* Ca-Rh-Pt compound Ca2Rh3Pt (R-3m), Co_Rh defect, 1/12 substitution: r2SCAN unit-cell edge length a 5.295 Å, cell length c 13.20 Å, ⟨dNN⟩ (dopant site, 6-fold coordination) 2.611 Å, per-atom volume change ΔV/V0 -0.405 %